the francium iron fluoride FrFeF3 (C2/c, no. 15) was studied in r2SCAN+U, where its computed electronic band gap equals 2.64 eV.
Within HSE, the cesium ytterbium bromide CsYb2Br5 (I4/mcm, no. 140) is found to have a computed electronic band gap of 3.48 eV.
NbFeAs (F-43m) was studied in GGA-PBE, where its computed electronic band gap equals 0.57 eV.
intermetallic YV2Al4 (I4/mmm, no. 139) was studied in r²SCAN, where its computed electronic band gap equals 0.00 eV.
the mercury aluminum sulfide HgAl2S4 (I-4, no. 82) was studied in HSE, where its computed electronic band gap equals 3.22 eV.
Within r²SCAN, CsH4F5 (I-4, no. 82) is found to have a computed electronic band gap of 8.33 eV.
Within HSE, the silver strontium tantalum oxide Ag2SrTa2O7 (C2/m, no. 12) is found to have a computed electronic band gap of 2.90 eV.
Within r2SCANh, PbLaO2Cl (Cmcm, no. 63) is found to have a computed electronic band gap of 4.13 eV.
RbHfTaO5 (C2/m) was studied in r²SCAN, where its computed electronic band gap equals 4.63 eV.
LiCaH3 (R-3c) was studied in HSE, where its computed electronic band gap equals 3.49 eV.
Within r2SCAN+rVV10, the rubidium copper bromide RbCuBr3 (Pbcn, no. 60) is found to have a computed electronic band gap of 0.68 eV.
Within r2SCAN0, lithium cesium sulfate (CsLiSO4) (P63, no. 173) is found to have a computed electronic band gap of 8.45 eV.
Within DD-r2SCANH with spin-orbit coupling, Ba3SiO3 (Cmce, no. 64) is found to have a computed electronic band gap of 1.70 eV.
the vanadium iron arsenide VFeAs2 (P21/m, no. 11) was studied in r²SCAN, where its computed electronic band gap equals 0.00 eV.
Within r2SCAN+U+rVV10, AgMnSbBr6 (P312) is found to have a computed electronic band gap of 2.79 eV.
Within HSE, the cesium gold tantalum sulfide CsAu2TaS4 (P2, no. 3) is found to have a computed electronic band gap of 2.09 eV.